- monoclinic zirconia [P2₁/c, #14], ruthenium interstitial (Ruᵢ): DFT (r2SCAN) (remark: the spin is unsure; a lower state may be missing) number of unpaired spins in charge state +4 2, number of unpaired spins in charge state +3 1, number of unpaired spins in charge state +2 0.0, number of unpaired spins in charge state +1 1, number of unpaired spins in charge state 0 0.0, number of unpaired spins in charge state -2 0.0
- YAG (YAG), sodium-on-yttrium substitution (Na(Y)): DFT (r2SCAN) number of unpaired spins in charge state -1 1, number of unpaired spins in charge state -2 0.0
- cubic ZnTe (zinc telluride) [F-43m, #216], aluminum interstitial (Alᵢ): r2SCAN+rVV10 (remark: the spin is unsure; a lower state may be missing; the guest may have taken a host atom's site) number of unpaired spins in charge state +2 1, number of unpaired spins in charge state +1 0.0
- CuAu-ordered Ga₀.₅Al₀.₅As [P-4m2, #115], bismuth-on-gallium substitution (Bi(Ga)), chemically ordered alloy: DFT (r2SCAN) number of unpaired spins in charge state +2 0.0, number of unpaired spins in charge state +1 1, number of unpaired spins in charge state 0 0.0, μ_Bi in the PAW sphere at defect charge state q = +1 -0.01 μ_B
- monoclinic ordered In₀.₁₂₅Al₀.₈₇₅N [Cm, #8], sodium-on-indium substitution (Na(In)), chemically ordered alloy: DFT (r2SCAN) number of unpaired spins in charge state -1 1, number of unpaired spins in charge state -2 0.0
- beta-gallium oxide [C2/m, #12], cobalt interstitial (Coᵢ): DFT (r2SCAN) (remark: a lower state may be missing) number of unpaired spins in charge state +4 1, number of unpaired spins in charge state +3 4, number of unpaired spins in charge state +2 3, number of unpaired spins in charge state +1 2, number of unpaired spins in charge state 0 1, μ_Co in the PAW sphere at defect charge state q = +4 0.80 μ_B
- zinc-blende GeSi [F-43m], Ca on Si's site: DFT (r2SCAN) number of unpaired spins in charge state +1 1, number of unpaired spins in charge state 0 0.0, number of unpaired spins in charge state -1 1, number of unpaired spins in charge state -2 0.0, μ_Ca in the PAW sphere at defect charge state q = +1 0.07 μ_B, μ_Ca in the PAW sphere at defect charge state q = -1 0.03 μ_B
- wurtzite cadmium sulfide [P6₃mc, #186], ruthenium-on-cadmium substitution (Ru(Cd)): r2SCAN+rVV10 (remark: the spin is unsure) number of unpaired spins in charge state +2 0.0, number of unpaired spins in charge state +1 1, number of unpaired spins in charge state -1 3, μ_Ru in the PAW sphere at defect charge state q = +1 0.66 μ_B, μ_Ru in the PAW sphere at defect charge state q = -1 2.19 μ_B
- 2H-MoS2 [P63/mmc], Pt on Mo's site: r2SCAN+rVV10 (remark: the spin is unsure) number of unpaired spins in charge state +1 1, number of unpaired spins in charge state -1 1, number of unpaired spins in charge state -2 0.0, μ_Pt in the PAW sphere at defect charge state q = +1 0.06 μ_B, μ_Pt in the PAW sphere at defect charge state q = -1 0.07 μ_B
- 3C-SiC [F-43m], Mo on Si's site: DFT (r2SCAN) (remark: the spin is unsure) number of unpaired spins in charge state +2 0.0, number of unpaired spins in charge state +1 1, number of unpaired spins in charge state 0 2, μ_Mo in the PAW sphere at defect charge state q = +1 0.82 μ_B, μ_Mo in the PAW sphere at defect charge state q = 0 1.60 μ_B
- 3C-gallium phosphide, copper-on-gallium substitution (Cu(Ga)): DFT (r2SCAN) (remark: the spin is unsure) number of unpaired spins in charge state -1 1, number of unpaired spins in charge state -2 0.0, μ_Cu in the PAW sphere at defect charge state q = -1 0.20 μ_B
- orthorhombic ordered Hf₀.₅Zr₀.₅O₂ [Cmmm, #65], silicon-on-oxygen substitution (Si(O)), Wyckoff site 4g with 1 Hf and 2 Zr neighbors at an average distance of 2.10 Å: DFT (r2SCAN) (remark: the spin is unsure) number of unpaired spins in charge state +6 0.0, number of unpaired spins in charge state +4 0.0, number of unpaired spins in charge state 0 0.0, number of unpaired spins in charge state -2 0.0, number of unpaired spins in charge state -3 1, μ_Si in the PAW sphere at defect charge state q = -3 -0.02 μ_B
- wurtzite CdSe [P63mc], Sn on Se's site: r2SCAN+rVV10 (remark: the spin is unsure) number of unpaired spins in charge state +4 0.0, number of unpaired spins in charge state +2 0.0, number of unpaired spins in charge state +1 3, number of unpaired spins in charge state 0 2, number of unpaired spins in charge state -1 1, μ_Sn in the PAW sphere at defect charge state q = +1 0.79 μ_B
- low quartz (silica), beryllium-on-silicon substitution (Be(Si)): DFT (r2SCAN) (remark: the spin is unsure) number of unpaired spins in charge state 0 2, number of unpaired spins in charge state -1 1, number of unpaired spins in charge state -2 0.0
- 3R-indium monoselenide, germanium-on-selenium substitution (Ge(Se)), at the 3a Wyckoff position with 3 In nearest neighbours, average distance 2.65 Å: r2SCAN+rVV10 number of unpaired spins in charge state 0 0.0, number of unpaired spins in charge state -1 1, number of unpaired spins in charge state -2 0.0, μ_Ge in the PAW sphere at defect charge state q = -1 0.21 μ_B
- ZrSiO4 [I41/amd], Sc on Zr's site: DFT (r2SCAN) number of unpaired spins in charge state +1 0.0, number of unpaired spins in charge state 0 1, number of unpaired spins in charge state -1 0.0